compound	case	theory	length of the most elongated Ir–Ir bond at 0% strain [Å]	largest interstitial hole radius at 0% strain, measured to the nearest atom centre [Å]
fcc Ir bicrystal with substitutional Th at its Σ5 (310)[001] symmetric tilt boundary	1 Th per 0.23 nm² of GB, tension ⊥ GB, 0 K, fixed lateral cell, 44-site bicrystal, min. lateral size 3.9 Å, GB–GB distance 14 Å, ε = 0 at the clean bicrystal's length	r2SCAN	2.65	2.2